Computed values

GGA-PBEsol gives tetragonal Ca1 Mg1 P4 Ti2 (P4/mmm, tetragonal) (remark: doubtful: it includes the strain energy of another functional's geometry) a formation energy of -0.79 eV/atom.
r²SCAN gives SrCd (Pm-3m) a formation energy of -0.35 eV/atom.
rev-vdW-DF2 predicts that HfSnS2Se2 (Pm) has a formation energy of -0.91 eV/atom.
PBE+U predicts that orthorhombic Gd1 Pt2 Si1 (Pnma, orthorhombic) has a formation energy of -1.11 eV/atom.
PET-MAD-S 1.6 (machine-learned potential) gives monoclinic Ge1 Sb4 Se8 Sn1 (Cm, monoclinic) a formation energy of -0.21 eV/atom.
r²SCAN gives Hg3Zn3SeTe5 (P3m1) a formation energy of -0.36 eV/atom.
GGA-PBEsol gives monoclinic Cd3 Cu3 S5 Se1 (Cm, monoclinic) a formation energy of -0.32 eV/atom.
r2SCAN+SOC predicts that trigonal Cd4 S3 Se1 (P3m1, trigonal) has a formation energy of -0.80 eV/atom.
GGA-PBEsol predicts that tetragonal Li1 N1 Sr1 (P4_2/mmc, tetragonal) has a formation energy of -0.79 eV/atom.
SevenNet-0 (machine-learned potential) predicts that monoclinic Sc5 Si8 Zr3 (C2, monoclinic) has a formation energy of -0.87 eV/atom.
GGA-PBEsol predicts that monoclinic Hf1 Nb1 Si6 Ta1 (P2, monoclinic) has a formation energy of -0.62 eV/atom.
SevenNet-l3i5 (machine-learned potential) gives NbTaCo6 (P4/mmm) a formation energy of -0.22 eV/atom.
PBE+U predicts that triclinic Ba1 Mn4 O12 V3 (P1, triclinic) has a formation energy of -2.27 eV/atom.
GGA-PBE predicts that monoclinic S8 Sn1 Ti1 Zr2 (C2/m, monoclinic) (C2/m ordering, 33% unlike pairs) has a formation energy of -1.15 eV/atom.
r²SCAN gives orthorhombic Ge1 Pt4 Si3 (Cmc2_1, orthorhombic) a formation energy of -0.64 eV/atom.
LDA predicts that trigonal Mg2 O3 Zn1 (P3m1, trigonal) (P3m1 ordering, 33% unlike pairs) has a formation energy of -2.57 eV/atom.
GGA-PBE gives Ta3NbSe10 (P4mm) a formation energy of -0.28 eV/atom.
r²SCAN predicts that tetragonal Ba2 Hf3 O9 Sr1 (P4/mmm, tetragonal) (remark: doubtful: it includes the strain energy of another functional's geometry) has a formation energy of -3.72 eV/atom.
PET-MAD-S 1.6 (machine-learned potential) predicts that orthorhombic Ag1 Cs2 S4 Ta1 (Fddd, orthorhombic) has a formation energy of -1.30 eV/atom.
GGA-PBE predicts that tetragonal Al2 Cu2 O6 Sr1 (I4/mcm, tetragonal) has a formation energy of -1.71 eV/atom.
GGA-PBE gives tetragonal Ge1 Hf2 O8 Ti1 (P-4m2, tetragonal) a formation energy of -2.68 eV/atom.
PBE+U predicts that triclinic F11 Hf2 K1 Mn1 (P-1, triclinic) has a formation energy of -3.83 eV/atom.
WC predicts that wolframite-type ScNbO4 (P2/c) has a formation energy of -3.22 eV/atom.
PET-MAD-S 1.6 (machine-learned potential) gives trigonal Al1 As4 Ga1 In2 (P3m1, trigonal) a formation energy of -0.42 eV/atom.